First-principles data

Calculations on SrAg2SiTe4 (I222) with r2SCAN+D4 yield a formation enthalpy of -0.56 eV per atom.
Calculations on Y2S2Te (Immm) with r2SCAN yield a formation enthalpy of -2.20 eV per atom.
With rev-vdW-DF2, we obtain for SnPtS4 (P-3m1) a formation enthalpy of -0.49 eV per atom.
Calculations on Rh₃IrHf₄As₄ (P4̄3m) with vdW-DF-cx (remark: doubtful: it includes the strain energy of another functional's geometry) yield a formation enthalpy of -0.89 eV per atom.
Calculations on B₃Al₄As₆Sb (Imm2) with r2SCAN yield a formation enthalpy of -0.14 eV per atom.
With PET-OMat-S (machine-learned potential), we obtain for AlPt₂Sc₂ (Immm) a formation enthalpy of -1.13 eV per atom.
With AM05, we obtain for CsZn2I5 (C2) (remark: doubtful: it includes the strain energy of another functional's geometry) a formation enthalpy of -0.93 eV per atom.
Calculations on Zn₄BeSe₃Te₂ (Imm2) with r2SCAN yield a formation enthalpy of -0.70 eV per atom.
Calculations on ZrPr₂O₂ (I4/mmm) with r2SCAN (remark: doubtful: it relaxed to a cell whose proportions differ from the given one's by over 8%) yield a formation enthalpy of -2.14 eV per atom.
With SevenNet-l3i5 (machine-learned potential), we obtain for Au₄PtY (F4̄3m) a formation enthalpy of -0.41 eV per atom.
Calculations on LaSmBiO2 (P4/mmm) with PBEsol yield a formation enthalpy of -2.60 eV per atom.
Calculations on TaNbW2Si4C8 (Cm) with r2SCAN yield a formation enthalpy of 0.03 eV per atom.
With MACE-MPA-0 (machine-learned potential), we obtain for Be₅Cd₃S₄Se₄ (P3m1) a formation enthalpy of -0.67 eV per atom.
With RPA@r2SCAN, we obtain for SiSeS (P2/m) a formation enthalpy of -0.32 eV per atom.
Calculations on SbTiO3 (R3m) with vdW-DF-cx (remark: doubtful: it includes the strain energy of another functional's geometry) yield a formation enthalpy of -2.15 eV per atom.
Calculations on UCoP2 (I4/mmm) with r2SCAN (remark: doubtful: it includes the strain energy of another functional's geometry) yield a formation enthalpy of -0.86 eV per atom.